Computed values

HSE06 predicts that orthorhombic ordered Ca3Sn0.5Ge0.5O [Pmma, No. 51] (2 + 2 superlattice) has a theoretical density of 3.531 g/cm^3, a mean NN distance of 2.575 angstrom, a length of lattice vector a of 6.760 angstrom, a unit-cell parameter b of 4.778 angstrom, a c-axis length of 13.51 angstrom and an avg. distance from Sn to its 12 NNs of 3.399 angstrom.